Within PBE0, an iron-on-molybdenum substitution (site 3 of 4) in Mo4S5Se3 (P3m1) (25% Fe) (remark: doubtful: the moment doesn't fit the electron count, so bands are partly filled on this k-mesh) is found to have a calculated ε(lowest unoccupied) − ε(highest occupied) of 0.000 eV, a total spin magnetic moment of the cell of 1.52 μ_B and a maximum local spin moment of 2.155 μ_B.